Simulation summary

formula; system; functional; lowest Wiberg bond order from Mn to the ligand's carboxyl O; highest Wiberg bond order from Mn to the ligand's carboxyl O; lowest Wiberg bond order from Mn to water; highest Wiberg bond order from Mn to water
aqueous [Mn(C2H3O2)(H2O)4]⁺; "distorted octahedral, sextet, ligand bound by 2 carboxyl O; ligand, in any protonation state: acetate"; ωB97M-V/SMD//B3LYP-D4 with no outer waters; 0.15; 0.16; 0.15; 0.16